Computed values

HSE06 run on Zr₂TaC₂N in P3m1, (11-20) facet, film thickness 6.5 Å finished: density of states N(E) averaged over approximately EF ± 0.2 eV = 0.330 states/eV per atom
HSE06 run on AgCu2Sn4, (10-11) film, about 7 Å thick (on the ordered crystal's own axes), with Al for the outermost Sn finished: density of states N(E) averaged over approximately EF ± 0.2 eV = 0.280 states/eV per atom
HSE06 run on Rh₂Pd₁₃ in P-1, (100) facet, film thickness 9.0 Å finished: density of states N(E) averaged over approximately EF ± 0.2 eV = 0.508 states/eV per atom, spin polarisation in the vicinity of the Fermi level = -65.64 %, largest single-site spin moment (m_max) = 1.712 Bohr magnetons
BEEF-vdW run on Ti₆N₅ in C2/m, (110) facet, film thickness 12.8 Å finished: density of states N(E) averaged over approximately EF ± 0.2 eV = 0.526 states/eV per atom
r2SCAN+SOC run on ZrAg4 in Immm finished: density of states N(E) averaged over approximately EF ± 0.2 eV = 0.431 states/eV per atom
PBEsol run on Ca2RuZn6 in P-3m1, (0001) surface, 5.8 Å film finished: density of states N(E) averaged over approximately EF ± 0.2 eV = 0.597 states/eV per atom
PBEsol run on ScNiAl in P-62m, (10-10) facet, film thickness 5.9 Å finished: density of states N(E) averaged over approximately EF ± 0.2 eV = 0.894 states/eV per atom
LDA run on HfZr₂Rh₃ in Immm, (010) facet, film thickness 8.7 Å finished: density of states N(E) averaged over approximately EF ± 0.2 eV = 0.815 states/eV per atom
r²SCAN run on Ti₂VMo₂ in R-3m, (0001) facet, film thickness 9.0 Å finished: density of states N(E) averaged over approximately EF ± 0.2 eV = 1.171 states/eV per atom
HSE06 run on CoNiGe in P-62m, (10-10) surface, 17.1 Å film finished: density of states N(E) averaged over approximately EF ± 0.2 eV = 0.231 states/eV per atom, spin polarisation in the vicinity of the Fermi level = 5.50 %, largest single-site spin moment (m_max) = 1.878 Bohr magnetons
HSE06 run on RbO8 in C2/m, (100) surface, 14.0 Å film finished: density of states N(E) averaged over approximately EF ± 0.2 eV = 0.193 states/eV per atom
r²SCAN run on Co₂Pd₃Ni₄ in C2/m, (110) facet, film thickness 10.2 Å finished: density of states N(E) averaged over approximately EF ± 0.2 eV = 0.958 states/eV per atom, spin polarisation in the vicinity of the Fermi level = -74.54 %, largest single-site spin moment (m_max) = 2.229 Bohr magnetons
r2SCAN+D3(BJ) run on Ti4Nb3 in I4/mmm, (110) surface, 4.6 Å film finished: density of states N(E) averaged over approximately EF ± 0.2 eV = 1.350 states/eV per atom
PBEsol run on orthorhombic Pt₃Si, (100) facet, film thickness 11.0 Å finished: density of states N(E) averaged over approximately EF ± 0.2 eV = 0.428 states/eV per atom
r²SCAN run on CaMg5Ga2 in Immm, (010) surface, 12.6 Å film (remark: doubtful) finished: density of states N(E) averaged over approximately EF ± 0.2 eV = 0.388 states/eV per atom
r²SCAN run on SrRu₂Ge₂ in I4/mmm, (101) facet, film thickness 4.0 Å finished: density of states N(E) averaged over approximately EF ± 0.2 eV = 0.853 states/eV per atom
rVV10 run on NiTeS in P3m1, 2D slab, 4-layer finished: density of states N(E) averaged over approximately EF ± 0.2 eV = 0.503 states/eV per atom
r2SCAN+D3(BJ) run on TaWS₂Se₂ in Cm, 2D slab, 3-layer finished: density of states N(E) averaged over approximately EF ± 0.2 eV = 0.429 states/eV per atom
LDA run on ScTiIrNi in F-43m, (110) facet, film thickness 10.9 Å finished: density of states N(E) averaged over approximately EF ± 0.2 eV = 0.816 states/eV per atom
HSE06 run on PtFeO2, (11-20) film, about 8 Å thick (on the ordered crystal's own axes) finished: density of states N(E) averaged over approximately EF ± 0.2 eV = 0.046 states/eV per atom, spin polarisation in the vicinity of the Fermi level = 15.00 %, largest single-site spin moment (m_max) = 3.828 Bohr magnetons
PBEsol run on W₃GeSi₅ in I4mm, (110) facet, film thickness 4.6 Å finished: density of states N(E) averaged over approximately EF ± 0.2 eV = 0.796 states/eV per atom
PBEsol run on RhCo, (110) film, about 9 Å thick ({100} on the underlying cubic axes) finished: density of states N(E) averaged over approximately EF ± 0.2 eV = 1.764 states/eV per atom, spin polarisation in the vicinity of the Fermi level = -27.42 %, largest single-site spin moment (m_max) = 1.829 Bohr magnetons
r2SCAN+SOC run on SrCa₂Zn₂Si₂ in R-3m, (11-20) facet, film thickness 4.2 Å finished: density of states N(E) averaged over approximately EF ± 0.2 eV = 0.773 states/eV per atom
HSE12s+SOC run on MgNiIn in Pnma, (100) surface, 8.5 Å film finished: density of states N(E) averaged over approximately EF ± 0.2 eV = 0.527 states/eV per atom